DFT results

- substitutional chlorine impurity (Cl_O) in low-density (5.53 g cm⁻³) amorphous InGaZnO₄, E_F = E_CBM, μ referenced to ½Cl₂ and ½O₂: HSE06 (relaxed in HSE06) (remark: a learned potential made the glass; not checked against measurements; some of its traps are shallow in r2SCAN, and may ionise in a larger cell) standard deviation over sites of the formation energy (charge -1) 0.65 eV
- SiOCH, modeled as methylated amorphous SiO₂ with 2.8 Si-CH₃ and 1.4 OH per nm², trichloro(propyl)silane adsorbed, surface cell area 1.45 nm², p = 10 Pa: transition-state theory on ωB97M-V//r²SCAN+rVV10 (remark: not checked against measurements; one patch of a glass that a learned potential made; the slab may have a lower form) log10 of the equilibrium fractional coverage by the intact molecule, ignoring reactions (250 °C) -7.4